1. BaBe2N2 (I4/mcm): G0W0 with the Bethe-Salpeter equation (from r2SCAN) calculated optical gap by G0W0 and the Bethe-Salpeter equation 2.43 eV, energy of the lowest direct exciton by G0W0 and the Bethe-Salpeter equation 2.47 eV, calculated binding energy of the exciton that the optical gap counts 0.28 eV